tetragonal RaCdO2 [I4/mcm] | r²SCAN | bulk modulus K 65 GPa